Simulation summary

V₅Si in Cmmm by r²SCAN → modulus of rigidity 76.5 GPa, Young's modulus of elasticity 204 GPa, Poisson ratio 0.33, calculated density 6.00 g cm⁻³, bulk modulus −V(∂P/∂V) 201 GPa, Ranganathan–Ostoja-Starzewski anisotropy index 0.33
V₂Ni₃Si in R-3m by r²SCAN → modulus of rigidity 128 GPa, Young's modulus of elasticity 317 GPa, Poisson ratio 0.23, calculated density 7.21 g cm⁻³, bulk modulus −V(∂P/∂V) 198 GPa, Ranganathan–Ostoja-Starzewski anisotropy index 0.05